Calculated properties

Ba₂Au₆Ge (space group P3̄m1, No. 164)
functional: r²SCAN
number of 5p electrons per barium atom in filled states: 6.0
normalized first moment of the occupied Ba 5p projected density of states about E_F: -13.52 eV
number of 5d electrons per gold atom in filled states: 9.8
normalized first moment of the occupied Au 5d projected density of states about E_F: -4.25 eV
number of 4s electrons per germanium atom in filled states: 1.7
normalized first moment of the occupied Ge 4s projected density of states about E_F: -8.35 eV

CuC₂O₂N₂H₁₀Cl₂ (space group P1̄, No. 2)
functional: r²SCAN+rVV10
number of 2p electrons per nitrogen atom in filled states: 3.5
band center ε_2p − E_VBM of occupied N states: -6.33 eV
number of 1s electrons per hydrogen atom in filled states: 0.5
band center ε_1s − E_VBM of occupied H states: -5.64 eV
number of 3d electrons per copper atom in filled states: 9.3
band center ε_3d − E_VBM of occupied Cu states: -2.13 eV

CoRh₅Ir₆ (space group Immm, No. 71)
functional: r²SCAN
number of 3d electrons per cobalt atom in filled states: 7.6
normalized first moment of the occupied Co 3d projected density of states about E_F: -2.79 eV
number of 4d electrons per rhodium atom in filled states: 8.1
normalized first moment of the occupied Rh 4d projected density of states about E_F: -3.40 eV
number of 5d electrons per iridium atom in filled states: 7.8
normalized first moment of the occupied Ir 5d projected density of states about E_F: -3.65 eV

Dy(HCO₂)₃ (space group R3m, No. 160)
functional: r²SCAN
number of 2p electrons per oxygen atom in filled states: 4.7
band center ε_2p − E_VBM of occupied O states: -3.24 eV

BiMgTaO5 (space group Pbca)
functional: r²SCAN
number of 2p electrons per oxygen atom in filled states: 5.0
band center ε_2p − E_VBM of occupied O states: -2.44 eV

Ba₄Pd₄In (space group P4₂/n, No. 86)
functional: r²SCAN
number of 5p electrons per barium atom in filled states: 6.0
normalized first moment of the occupied Ba 5p projected density of states about E_F: -14.10 eV
number of 4d electrons per palladium atom in filled states: 9.6
normalized first moment of the occupied Pd 4d projected density of states about E_F: -2.72 eV
number of 5s electrons per indium atom in filled states: 1.5
normalized first moment of the occupied In 5s projected density of states about E_F: -5.48 eV

anti-Th3P4-type Gd₄Sb₃
functional: r²SCAN+rVV10
number of 5p electrons per antimony atom in filled states: 3.7
normalized first moment of the occupied Sb 5p projected density of states about E_F: -2.89 eV

Tl2Cu3RhF12 (space group C2/m)
functional: r²SCAN+U
number of 4d electrons per rhodium atom in filled states: 6.6
band center ε_4d − E_VBM of occupied Rh states: -3.28 eV
number of 2p electrons per fluorine atom in filled states: 5.6
band center ε_2p − E_VBM of occupied F states: -3.73 eV

Y₃Pd₇Ag₂ (space group R3̄m, No. 166)
functional: r²SCAN
number of 4d electrons per yttrium atom in filled states: 1.8
normalized first moment of the occupied Y 4d projected density of states about E_F: -2.63 eV
number of 4d electrons per palladium atom in filled states: 9.3
normalized first moment of the occupied Pd 4d projected density of states about E_F: -2.94 eV
number of 4d electrons per silver atom in filled states: 9.8
normalized first moment of the occupied Ag 4d projected density of states about E_F: -5.11 eV

Pd₆PtAu₃ (space group Pbam, No. 55)
functional: r²SCAN
number of 4d electrons per palladium atom in filled states: 9.3
normalized first moment of the occupied Pd 4d projected density of states about E_F: -2.28 eV
number of 5d electrons per platinum atom in filled states: 9.0
normalized first moment of the occupied Pt 5d projected density of states about E_F: -2.83 eV
number of 5d electrons per gold atom in filled states: 9.7
normalized first moment of the occupied Au 5d projected density of states about E_F: -4.01 eV

YIrGa (space group Pnma)
functional: r²SCAN
number of 4d electrons per yttrium atom in filled states: 2.0
normalized first moment of the occupied Y 4d projected density of states about E_F: -2.71 eV
number of 5d electrons per iridium atom in filled states: 8.1
normalized first moment of the occupied Ir 5d projected density of states about E_F: -2.56 eV
number of 4s electrons per gallium atom in filled states: 1.2
normalized first moment of the occupied Ga 4s projected density of states about E_F: -6.93 eV

BiO₂ (space group I4₁/amd, No. 141)
functional: r²SCAN
number of 6s electrons per bismuth atom in filled states: 1.5
normalized first moment of the occupied Bi 6s projected density of states about E_F: -9.25 eV
number of 6p electrons per bismuth atom in filled states: 1.2
normalized first moment of the occupied Bi 6p projected density of states about E_F: -4.90 eV
number of 2p electrons per oxygen atom in filled states: 4.9
normalized first moment of the occupied O 2p projected density of states about E_F: -3.48 eV